{"formula": "MnAl2Se3S", "sg": "#1", "xc": "r2SCAN", "isochoric specific heat at 298 K [J/(g K)]": 0.415}
{"formula": "thallium palladium fluoride TlPdF3", "sg": "#221", "xc": "r2SCAN", "isochoric specific heat at 298 K [J/(g K)]": 0.312}
{"formula": "BaCdAsF", "sg": "#129", "xc": "r2SCAN", "isochoric specific heat at 298 K [J/(g K)]": 0.278}
{"formula": "Cu3AuS2", "sg": "P1", "xc": "r2SCAN", "isochoric specific heat at 298 K [J/(g K)]": 0.306}